DFT results

Calculations on monoclinic Fe₂NiLi₂O₅ (#12) (element: Fe) with PBEsol+U+V (U and V by linear response) yield a maximum atomic moment m_max within PBEsol+U+V of 3.94 Bohr magnetons.
Calculations on Al3CrO6 (R3) with PBEsol+U+V (U and V by linear response) yield a maximum atomic moment m_max within PBEsol+U+V of 2.47 Bohr magnetons.
With PBEsol+U+V (U and V by linear response), we obtain for monoclinic Cu₂LaO₄ (#15) (element: Cu) a maximum atomic moment m_max within PBEsol+U+V of 0.68 Bohr magnetons.
With PBEsol+U+V (U and V by linear response), we obtain for trigonal Ni₂P₂O₇ (#162) (element: Ni) a maximum atomic moment m_max within PBEsol+U+V of 1.73 Bohr magnetons.